Calculated properties

[PBEsol] L12 Fe3Pt in Pm-3m: density of states N(E) averaged over approximately EF ± 0.4 eV = 1.250 states/eV per atom, spin polarization near EF = -26.87 %, largest on-site spin moment = 2.573 μB, magnetocrystalline anisotropy energy (positive for an easy axis) = 0.000 meV per atom, magnetocrystalline anisotropy energy per unit volume (positive values favor an easy axis) = 0.000 MJ/m³, element-resolved orbital moment for the most magnetic element = 0.082 μB [expt.: ordered moment = 2.7 μB (Cu3Au type, for Fe, 4.2 K, atomically ordered)]
[LDA] Fe in Fm-3m (remark: doubtful): density of states N(E) averaged over approximately EF ± 0.4 eV = 1.628 states/eV per atom
[r²SCAN] Mg8YZn4 in C2/m: density of states N(E) averaged over approximately EF ± 0.4 eV = 0.317 states/eV per atom
[r²SCAN] Cu8Ti3 in C2/m: density of states N(E) averaged over approximately EF ± 0.4 eV = 0.599 states/eV per atom, spin polarization near EF = 5.94 %, largest on-site spin moment = 0.454 μB
[PBEsol] Ti2Se3 in R-3: density of states N(E) averaged over approximately EF ± 0.4 eV = 0.649 states/eV per atom
[optPBE-vdW] B2 CoGa, Re replacing Co, 1 in 16: density of states N(E) averaged over approximately EF ± 0.4 eV = 0.543 states/eV per atom
[rSCAN] ordered Mo0.5W0.5PdPt in Pmm2: density of states N(E) averaged over approximately EF ± 0.4 eV = 0.569 states/eV per atom
[SCAN+rVV10] intermetallic Mg2ZrRh in C2/m, neutral Rh vacancy, 32-atom cell: density of states N(E) averaged over approximately EF ± 0.4 eV = 0.559 states/eV per atom
[r²SCAN-L] Cu4ZnAl3 in Pmma, Sn substituting for Al (site 1 of 3), 1 in 12: density of states N(E) averaged over approximately EF ± 0.4 eV = 0.217 states/eV per atom
[HSE12s] NaCl-type GaTe, I replacing Te, 1 in 16: density of states N(E) averaged over approximately EF ± 0.4 eV = 0.365 states/eV per atom
[OFR2] TiMoS3Te in P3m1, In replacing Mo (next to 6 S), 1 in 6: density of states N(E) averaged over approximately EF ± 0.4 eV = 0.509 states/eV per atom
[r²SCAN] Zr7C3N4 in Cm, P replacing N (site 2 of 4), 1 in 12: density of states N(E) averaged over approximately EF ± 0.4 eV = 0.242 states/eV per atom